Computed values

[HSE06] AlZnMgNaTe4 (space group Pc): calculated direct band gap = 2.68 eV, calculated band gap in the presence of spin-orbit coupling = 2.41 eV
[r²SCAN] NaB4P5 (space group P-4m2): net magnetization = 0.00 Bohr magnetons per atom